First-principles data

crystal; symmetry; functional; remark; orientationally averaged effective hole mass (harmonic average) [m_e]
trigonal Ca4Nb2O9; P-3m1; PBE; doubtful; 1.779